{"formula": "Si2N2O", "sg": "Cmc21", "case": "Cu_Si, charge +1, spin 2, about C1 symmetry, nucleus: Cu with 1 O at 1.78 Å and 3 N at 1.85 to 1.97 Å, part of the defect and with the most spin", "xc": "HSE06", "remark": "transition-metal guests' couplings missed their lab check; much of the isotropic part may be the PAW potential's error; the orbital term is left out, and may be large", "⁶³Cu HFC principal component of least magnitude [MHz]": -48.1, "principal copper-63 hyperfine component of intermediate magnitude [MHz]": -124, "largest-magnitude principal ⁶³Cu HFCC [MHz]": -218, "core-shell contribution to the ⁶³Cu isotropic HFCC [MHz]": -64.4}
{"formula": "α-quartz SiO2", "sg": "P3221", "case": "Al on Si's site next to interstitial Cu, charge -1, spin 1/2, about C2 symmetry, nucleus: Cu with 2 O at 2.07 Å and 1 Si at 2.30 Å, part of the defect and with the most spin", "xc": "HSE06", "remark": "transition-metal guests' couplings missed their lab check; this charge is never the stable one; much of the isotropic part may be the PAW potential's error; the orbital term is left out, and may be large", "⁶³Cu HFC principal component of least magnitude [MHz]": 3129, "principal copper-63 hyperfine component of intermediate magnitude [MHz]": 3140, "largest-magnitude principal ⁶³Cu HFCC [MHz]": 3261, "core-shell contribution to the ⁶³Cu isotropic HFCC [MHz]": 22.9}
{"formula": "wurtzite ZnO", "case": "Cu_Zn, charge 0, spin 1/2, about Cs symmetry, nucleus: Cu with 4 O at 1.89 to 2.01 Å, part of the defect and with the most spin", "xc": "HSE06", "remark": "transition-metal guests' couplings missed their lab check; much of the isotropic part may be the PAW potential's error; its structure isn't quite that of the measured centre; the orbital term is left out, and may be large", "⁶³Cu HFC principal component of least magnitude [MHz]": 390, "principal copper-63 hyperfine component of intermediate magnitude [MHz]": -461, "largest-magnitude principal ⁶³Cu HFCC [MHz]": -591, "core-shell contribution to the ⁶³Cu isotropic HFCC [MHz]": -248}